Simulation summary

With GGA-PBEsol, we obtain for ordered Ga0.6Al0.4P0.8As0.2 in R3m a volume of 20.7 Å³/atom.

Calculations on GeSiO4 in Fdd2 with vdW-DF-cx (remark: doubtful) yield a hole mass (harmonic mean over directions) of 3.089 m_e.

With HSE, we obtain for PbSr2S3 in Immm a theoretical band gap of 2.88 eV.

With r²SCAN, we obtain for AlCdZnRh4Ti in P4mm ([001] axis strained uniaxially by +3%) a mean transverse strain of -1.079 %.

Calculations on InGa5AsBi5 in P3m1 with PET-MAD-S 1.6 (machine-learned potential) yield an energy of formation of -0.09 eV/atom.

Calculations on NaTbS2 in R-3m with HSE yield a theoretical band gap of 3.07 eV.

Calculations on AlZr6Mg in Cmmm (Cmmm ordering) with EAM (force field) yield a bulk modulus of 95 GPa.

Calculations on PbNiBiF in P4/nmm (+0.75% uniaxial strain along [001]) with GGA-PBEsol yield a lattice constant a of 3.887 Å, a lattice constant c of 10.57 Å, a density of 10.27 g/cm³, a mean distance to the nearest neighbour of 2.556 Å, a shortest distance from Pb to its first shell of neighbours of 2.518 Å and a longest distance from Pb to its first shell of neighbours of 2.518 Å.

With GGA-PBEsol, we obtain for Bi3NiRh4Sr2 in P-4m2 (cell parameters taken from Sr2Rh4NiSb3) a density of states within about 0.2 eV of the Fermi level of 0.780 states/eV per atom, a spin polarisation near the Fermi level of -7.07 % and a largest spin moment on one atom of 0.325 μB.

With r²SCAN, we obtain for Sn3Pd7 in C2/m (under biaxial strain of +1% in the (001) plane) a longest distance from Sn to its first shell of neighbours of 3.464 Å and a strain normal to the (001) plane of -1.194 %.

With HISS, we obtain for LuOF in R-3m (cell parameters taken from DyOF) a theoretical band gap of 7.38 eV.

With GGA-PBEsol, we obtain for MnHg2PN4 in Fmm2 a bulk modulus of 159 GPa.

With GGA-PBEsol, we obtain for Mn2ScB6 in Immm (ferromagnetically ordered) a net moment of 0.11 μB/atom.

Calculations on Ir3NiSi2 in Fmmm with HSE (remark: doubtful: it includes the strain energy of another functional's geometry) yield an energy relative to the P-4m2 order of 12.50 meV/atom.

Calculations on Bi2Zr3Sb in Cmcm with r²SCAN yield a density of states within about 0.4 eV of the Fermi level of 0.563 states/eV per atom.

Calculations on KTlInTiCl6 in R3 (+1% biaxial strain in the (11-20) plane) with r²SCAN yield a volume of 29.8 Å³/atom.